With PBEsol, we obtain for Zr2Ti3N5 in I4/mmm (-0.75% biaxial strain in the (001) plane) an average DOS within approximately ±0.2 eV of the Fermi level of 0.401 states/eV per atom, a total energy per atom referenced to zero strain of 2.464 meV atom⁻¹ and a mean in-plane stress (negative in compression) of -5.209 GPa.